Calculations on a neutral F vacancy defect (2-fold site) in IrAg2BaF8 [P2/m] (36-atom cell) with r2SCAN meta-GGA (remark: doubtful: the average over energy may be far from the value at the Fermi level itself, and can even change the other way) yield an electronic density of states near the Fermi level (within about 0.4 eV) of 0.265 states/eV per atom.
Calculations on La2Ni2Au [Cmmm] with DFT (PBEsol) yield an electronic density of states near the Fermi level (within about 0.4 eV) of 0.756 states/eV per atom, an isotropic shear modulus μ (Hill approximation) of 22.74 GPa, a Young's modulus (Voigt–Reuss–Hill average) of 62.72 GPa and a νH of 0.379.
Calculations on a Zr dopant on a Sc site (next to 9 Ag and 1 Au) in Ag3AuSc2 [P4mm] (1 in 8) with r2SCAN meta-GGA yield an electronic density of states near the Fermi level (within about 0.4 eV) of 0.372 states/eV per atom.
Calculations on a neutral Zn vacancy in Pt2Cu5Zn [Pbam] (32-atom cell) with r2SCAN meta-GGA yield an electronic density of states near the Fermi level (within about 0.4 eV) of 0.314 states/eV per atom.
Calculations on Sc2GeTe [R-3m] with mBEEF yield an electronic density of states near the Fermi level (within about 0.4 eV) of 0.172 states/eV per atom.
With HSE06 hybrid DFT, we obtain for GaV2C MAX phase an electronic density of states near the Fermi level (within about 0.4 eV) of 0.421 states/eV per atom.
Calculations on Sn8Si7C [P1] with TASK yield an electronic density of states near the Fermi level (within about 0.4 eV) of 0.090 states/eV per atom.
Calculations on Rh6SrAs4 [P-6m2] with HSE12s yield an electronic density of states near the Fermi level (within about 0.4 eV) of 0.359 states/eV per atom.
Calculations on a neutral native Pd interstitial in Pd4MgAs2 [P1] (28-atom cell) with MS-PBEl yield an electronic density of states near the Fermi level (within about 0.4 eV) of 0.348 states/eV per atom.
Calculations on Ca2AgCu4As3 [C222] with r2SCAN meta-GGA yield an electronic density of states near the Fermi level (within about 0.4 eV) of 0.284 states/eV per atom.
Calculations on a W dopant on a Mo site in MoNbZr [Imma] (25% W) with r2SCAN+SOC yield an electronic density of states near the Fermi level (within about 0.4 eV) of 1.048 states/eV per atom.
Calculations on a Si dopant on a C site (site 2 of 2) in MoTiC2 [R3m] (7.14% Si) with r2SCAN meta-GGA yield an electronic density of states near the Fermi level (within about 0.4 eV) of 0.126 states/eV per atom.
Calculations on a Ni dopant on an Ag site in B11 AgTi [P4/nmm] (12.5% Ni) with r2SCAN+SOC yield an electronic density of states near the Fermi level (within about 0.4 eV) of 0.552 states/eV per atom.
Calculations on a W dopant on a Mo site in MoTiC [I4_1md] (1 in 10) with HISS yield an electronic density of states near the Fermi level (within about 0.4 eV) of 0.423 states/eV per atom.
With r2SCAN meta-GGA, we obtain for a neutral Cr vacancy (14-fold site) in Cr5Ir [P4/mmm] (24-atom cell) (remark: doubtful) an electronic density of states near the Fermi level (within about 0.4 eV) of 0.683 states/eV per atom, a spin polarisation near the Fermi level of 78.15 %, a total magnetization of the cell of 6.607 μB and a largest on-site spin moment of 2.779 μB.
Calculations on FeTa3Zr2 [R-3m] with BEEF-vdW yield an electronic density of states near the Fermi level (within about 0.4 eV) of 0.892 states/eV per atom.
Calculations on an Al dopant on a Pt site (12-fold site) in Pt5CrAs [P4/mmm] (1 in 20) with r2SCAN meta-GGA yield an electronic density of states near the Fermi level (within about 0.4 eV) of 0.636 states/eV per atom, a spin polarisation near the Fermi level of 58.80 %, a total magnetization of the cell of 14.48 μB and a largest on-site spin moment of 3.326 μB.
Calculations on neutral Rh on the Ti site in Al16Rh7Ti6 [Fm-3m] (29-atom cell) with HSE06 hybrid DFT yield an electronic density of states near the Fermi level (within about 0.4 eV) of 0.304 states/eV per atom.
Calculations on a Cu dopant on a Zn site (site 1 of 4) in Zn8MoTa3 [P3m1] (1 in 24) with DFT (PBEsol) yield an electronic density of states near the Fermi level (within about 0.4 eV) of 0.425 states/eV per atom.
Calculations on Mo2Sn3Te10 [C2/m] with DFT (PBEsol) yield an electronic density of states near the Fermi level (within about 0.4 eV) of 0.578 states/eV per atom.
With HSE06 hybrid DFT, we obtain for a neutral Ru vacancy defect (next to 6 Rh and 6 Ru) in Rh7Ru5 [P2/m] (24-atom cell) an electronic density of states near the Fermi level (within about 0.4 eV) of 0.860 states/eV per atom.
Calculations on a neutral La vacancy defect (site 2 of 2) in AlLaGe [P6_3/mmc] (48-atom cell) with v2-sregTM yield an electronic density of states near the Fermi level (within about 0.4 eV) of 0.314 states/eV per atom.
With r2SCAN+rVV10, we obtain for a Ti dopant on a Pt site in moncheite (PtTe2) (16.7% Ti) an electronic density of states near the Fermi level (within about 0.4 eV) of 0.364 states/eV per atom, a spin polarisation near the Fermi level of 23.73 %, a total magnetization of the cell of 0.600 μB and a largest on-site spin moment of 0.570 μB.
Calculations on Ni2LiP2 [I4/mmm] with DFT-LDA yield an electronic density of states near the Fermi level (within about 0.4 eV) of 0.507 states/eV per atom.
With DFT-LDA, we obtain for a neutral Ga vacancy in Sc4Ru2NiGa [R-3m] (32-atom cell) an electronic density of states near the Fermi level (within about 0.4 eV) of 0.560 states/eV per atom.
Calculations on a Sn dopant on an Al site in Al2Ga2Rh3 [R-3m] (1 in 8) with HSE12s+SOC yield an electronic density of states near the Fermi level (within about 0.4 eV) of 0.338 states/eV per atom.
With r2SCAN meta-GGA, we obtain for W2TiSi2C5 [R3m] an electronic density of states near the Fermi level (within about 0.4 eV) of 0.362 states/eV per atom.
With optPBE-vdW, we obtain for HfZrTiTe4Se2 [Cm] an electronic density of states near the Fermi level (within about 0.4 eV) of 0.344 states/eV per atom.
Calculations on neutral Ga on the Ca site in Ga4NiRh3Ca2 [P-4m2] (30-atom cell) with DFT (PBEsol) yield an electronic density of states near the Fermi level (within about 0.4 eV) of 0.424 states/eV per atom.
With HSE06 hybrid DFT, we obtain for neutral Ir on the Pt site (next to 8 Al and 4 Ir) in Al3Pt2Ir [I4/mmm] (24-atom cell) an electronic density of states near the Fermi level (within about 0.4 eV) of 0.172 states/eV per atom.
Calculations on an Ir dopant on a Pt site in L12 InPt3 (1 in 24) with HSE06 hybrid DFT yield an electronic density of states near the Fermi level (within about 0.4 eV) of 0.548 states/eV per atom.
With DFT (PBEsol), we obtain for Lu substituting for Y in YCu4 [I4/mmm] (16.7% Lu) an electronic density of states near the Fermi level (within about 0.4 eV) of 0.451 states/eV per atom.